Mn₂BrF₃ (P3̄m1, no. 164); r2SCAN+U+rVV10; effective mass of holes in the a–b plane 3.5 m₀; effective hole mass along the crystallographic c axis 4.6 m₀
CeAg₂Rb₃Cl₉ (P3̄m1, no. 164); r2SCAN+rVV10; effective mass of holes in the a–b plane 4.4 m₀; effective hole mass along the crystallographic c axis 8.8 m₀
OsNpNaO₆ (P3̄1c, no. 163); DFT (r2SCAN); effective mass of holes in the a–b plane 1.8 m₀
AuSO4 (P-1); r2SCAN+rVV10; hole effective mass at 17 degrees from the direction perpendicular to the bc plane 1.2 m₀; effective mass of holes at 15° to the b-axis 6.5 m₀; effective mass of holes at 4° to the ab-plane normal 21 m₀
Ni₂Li₃F₇ (Cmc2₁, no. 36); r2SCAN+U; effective hole mass along the crystallographic c axis 3.4 m₀; m*h,b 3.6 m₀
BiYSe₃ (P2₁/m, no. 11); r2SCAN+rVV10; effective mass of holes at 5° to the ab-plane normal 0.32 m₀; m*h,b 1.2 m₀; m* of holes at 5° from the a-axis 1.8 m₀
UHTe₂ (R3m, no. 160); r2SCAN+rVV10; effective mass of holes in the a–b plane 6.3 m₀; effective hole mass along the crystallographic c axis 33 m₀
TbRbTe₄ (P4/nbm, no. 125); r2SCAN+rVV10; effective mass of holes in the a–b plane 0.26 m₀; effective hole mass along the crystallographic c axis 39 m₀
AuRb₂F₆ (C2/m, no. 12); DFT (r2SCAN); m*h,b 24 m₀
Ba2CrO4 (Pnma); r2SCAN+U; m*h,b 4.1 m₀; hole mass along the a-axis 20 m₀; effective hole mass along the crystallographic c axis 44 m₀
SnMg₃SrN₄ (I4₁/a, no. 88); DFT (r2SCAN); effective mass of holes in the a–b plane 2.0 m₀; effective hole mass along the crystallographic c axis 6.8 m₀
TlCrWO6 (P312); r2SCAN+U; effective mass of holes in the a–b plane 4.3 m₀; effective hole mass along the crystallographic c axis 10 m₀
Y₃LiSiS₇ (P6₃, no. 173); DFT (r2SCAN); effective mass of holes in the a–b plane 3.1 m₀; effective hole mass along the crystallographic c axis 1.6 m₀
C₃H₆IN₃S₂ (C2/c, no. 15); r2SCAN+rVV10; hole effective mass along [101] 2.5 m₀; m*h,b 22 m₀; hole effective mass at 16° from [101̄] 42 m₀
HgScCl3 (R-3); r2SCAN+rVV10; effective mass of holes in the a–b plane 0.47 m₀
AcPbO₂Br (I4mm, no. 107); r2SCAN+rVV10; effective mass of holes in the a–b plane 1.6 m₀; effective hole mass along the crystallographic c axis 2.5 m₀